Crystal, Space group, Case, Theory, Remark, Result
ordered Hf0.75Zr0.25O2, No. 121, "Nb substituting for Hf (site 2 of 2), 1 in 12", PBEsol+SOC, -, net spin magnetization integrated over the cell 0.997 μ_B; maximum atom-resolved spin moment 0.718 μ_B; maximum absolute m_orb over all atomic sites 0.006 μ_B
Fr2ZnTe2, No. 15, "Bi substituting for Te, 1 in 12", N12, -, net spin magnetization integrated over the cell 1.003 μ_B; maximum atom-resolved spin moment 0.297 μ_B
ScRhZn4, No. 216, "neutral Sc-on-Rh antisite, 24-atom cell", DD-r²SCANH, doubtful, net spin magnetization integrated over the cell 2 μ_B
HgZn5Te6, No. 115, "neutral Zn-site vacancy (site 2 of 3), 24-atom cell", PBEsol, "doubtful: the moment doesn't fit the electron count, so bands are partly filled on this k-mesh", net spin magnetization integrated over the cell 0.555 μ_B; maximum atom-resolved spin moment 0.066 μ_B
Tl5Te2Br, No. 140, "neutral Br-site vacancy, 32-atom cell", r2SCAN, doubtful, net spin magnetization integrated over the cell 0.199 μ_B; maximum atom-resolved spin moment 0.011 μ_B
β-gallium(III) oxide, -, "Ni substituting for Ga (6-fold site), 8.33% Ni", r²SCAN+rVV10, -, net spin magnetization integrated over the cell 1 μ_B; maximum atom-resolved spin moment 0.869 μ_B
ordered In0.375Al0.625N, No. 8, "Mg substituting for Al (site 4 of 5), 1 in 10", LDA, doubtful, net spin magnetization integrated over the cell 0.306 μ_B; maximum atom-resolved spin moment 0.097 μ_B
MgCu2SiS4, Pmn21, "Mo substituting for Mg, 1 in 4", GAM, -, net spin magnetization integrated over the cell 1.999 μ_B; maximum atom-resolved spin moment 1.579 μ_B
monoclinic tungsten(VI) oxide, No. 14, "Cd substituting for W (site 2 of 2), 1 in 8", TASK, -, net spin magnetization integrated over the cell 2 μ_B; maximum atom-resolved spin moment 1.157 μ_B
LaPbO2Cl, No. 11, "Ba substituting for La, 1 in 6", r2SCAN, -, net spin magnetization integrated over the cell 1 μ_B; maximum atom-resolved spin moment 0.227 μ_B
copper(II) sulfate, -, "neutral O-site vacancy (2-fold site) in a sheet, 24-atom cell", TM, -, net spin magnetization integrated over the cell 4 μ_B; maximum atom-resolved spin moment 0.632 μ_B
TaVO5, No. 85, "W substituting for Ta, 1 in 4", HLE17, -, net spin magnetization integrated over the cell 0.998 μ_B; maximum atom-resolved spin moment 0.275 μ_B
Ag2CrGaF8, No. 65, "neutral Ag-site vacancy, 24-atom cell", r2SCAN, -, net spin magnetization integrated over the cell 5 μ_B; maximum atom-resolved spin moment 2.413 μ_B
PrTlMo2O8, No. 126, "W substituting for Mo, 1 in 4", TASK, -, net spin magnetization integrated over the cell 4 μ_B; maximum atom-resolved spin moment 1.821 μ_B
KHgC3N3S3, No. 11, "B substituting for C (site 3 of 3), 1 in 12", MS1, -, net spin magnetization integrated over the cell 1 μ_B; maximum atom-resolved spin moment 0.469 μ_B
TeO3, R-3c, "Zr substituting for Te, 1 in 8", r²SCAN-L, -, net spin magnetization integrated over the cell 2 μ_B; maximum atom-resolved spin moment 0.126 μ_B
Tl3CoCl5, I4/mcm, "neutral Cl vacancy (4-fold site), 36-atom cell", r²SCAN+rVV10, -, net spin magnetization integrated over the cell 11 μ_B; maximum atom-resolved spin moment 2.400 μ_B
Nb2VO6, No. 136, "neutral Nb-site vacancy, 36-atom cell", HSEsol, not the ground state, net spin magnetization integrated over the cell 7 μ_B; maximum atom-resolved spin moment 1.640 μ_B
Rb2Sb2SSe3, No. 1, "Cl substituting for Se (site 2 of 3), 1 in 12", PBEsol, -, net spin magnetization integrated over the cell 1 μ_B; maximum atom-resolved spin moment 0.273 μ_B
CaWO4, I41/a, "Y substituting for Ca, 12.5% Y", SCAN+rVV10, -, net spin magnetization integrated over the cell 1 μ_B; maximum atom-resolved spin moment 0.327 μ_B
CrAl7, No. 225, "neutral interstitial N atom, 32-atom cell", PBEsol+SOC, doubtful, net spin magnetization integrated over the cell 10.94 μ_B
ordered Sr0.25Ca0.75O, No. 221, "Bi substituting for Sr, 1 in 4", MS-PBEl, "doubtful: the moment doesn't fit the electron count, so bands are partly filled on this k-mesh", net spin magnetization integrated over the cell 0.778 μ_B; maximum atom-resolved spin moment 0.024 μ_B
4H-zinc sulphide, No. 186, "Sc substituting for Zn (site 2 of 2), 1 in 16", PBEsol, "doubtful: the moment doesn't fit the electron count, so bands are partly filled on this k-mesh", net spin magnetization integrated over the cell 0.889 μ_B; maximum atom-resolved spin moment 0.409 μ_B
K2SnSe3, No. 2, "neutral K-site vacancy (6-fold site), 36-atom cell", LDA, -, net spin magnetization integrated over the cell 1 μ_B; maximum atom-resolved spin moment 0.405 μ_B
ZrTiI4, -, "Nb substituting for Zr in a sheet, 1 in 6", r2SCAN, -, net spin magnetization integrated over the cell 1 μ_B; maximum atom-resolved spin moment 1.419 μ_B
Cu2MnSiS4, No. 121, "Al substituting for Si, 1 in 5", r2SCAN, -, net spin magnetization integrated over the cell 24 μ_B; maximum atom-resolved spin moment 4.345 μ_B
BaCuBiTe3, No. 2, "neutral Bi-site vacancy, 36-atom cell", r2SCAN, doubtful, net spin magnetization integrated over the cell 0.370 μ_B; maximum atom-resolved spin moment 0.035 μ_B
CsGeO6I, No. 149, "neutral interstitial F atom, 27-atom cell", BLYP, -, net spin magnetization integrated over the cell 1 μ_B; maximum atom-resolved spin moment 0.475 μ_B
KNaTa2O6, Amm2, "Sn substituting for Ta, 1 in 6", PBEsol, doubtful, net spin magnetization integrated over the cell 0.435 μ_B; maximum atom-resolved spin moment 0.037 μ_B
Al4PAsSb2, No. 156, "neutral P-site vacancy, 32-atom cell", r2SCAN, "doubtful: the moment doesn't fit the electron count, so bands are partly filled on this k-mesh", net spin magnetization integrated over the cell 0.778 μ_B; maximum atom-resolved spin moment 0.081 μ_B
lutetium orthovanadate, No. 15, "Te substituting for vanadium, 1 in 4", r2SCAN, -, net spin magnetization integrated over the cell 1 μ_B; maximum atom-resolved spin moment 0.209 μ_B
Sr2OI2, No. 72, "Te substituting for I, 1 in 12", r²SCAN+rVV10, -, net spin magnetization integrated over the cell 1 μ_B; maximum atom-resolved spin moment 0.593 μ_B